First-principles data

[r²SCAN+rVV10] LaAu3S3 (Fddd): calculated direct band gap = 1.06 eV
[r2SCAN] intermetallic Cr₂Ru₃Al (No. 164), (101̄3) face: work function Φ = 4.6 eV